Calculated properties

free-standing (101) slab of tetragonal (P42/nmc) Hf$_{0.5}$Zr$_{0.5}$O$_{2}$ with 6 cation layers, indexed on a 3.6 × 3.6 × 5.2 Å cell, Hf and Zr in alternate planes, with 2 H2O taken up on each face, doped with 1 Ge for Hf per 45 Å² cell, dopants in the outermost cation layer at the face with the higher vacuum level before doping by one-shot HSE06 on r2SCAN+rVV10 orbitals and geometries (remark: the same calculation in r2SCAN+rVV10 missed its lab check) => segregation energy from the film's middle (negative if favorable) -0.322 eV per Ge